Within PBEsol, MgSeO4 in I-4 is found to have a mean atomic volume of 18.7 Å^3/atom.